Computed values

[DFT-r2SCAN] Si, N–Ni defect pair (N_Si–Ni_i), charge +1 (remark: such values missed their lab check; one k-point can split like atoms by about 0.3 eV; the frozen core may make Si's shifts 10 to 20% too large): initial-state Si 2p core-level shift (CLS) in binding energy vs. pristine bulk, mean over 2 atoms 4.0 Å from the defect centre = 0.34 eV, Si 2p binding energy shift from the defect-free crystal in the initial-state approximation, for one atom 4.3 Å from the defect centre (lower value of 2 site types at this distance) = 0.19 eV, initial-state ΔE_B(Si 2p) w.r.t. perfect crystal (one atom at r = 4.3 Å from defect center, higher-valued of 2 site types at this r) = 0.35 eV, initial-state Si 2p core-level binding energy shift relative to the pristine crystal for an atom 5.6 Å from the defect center = 0.49 eV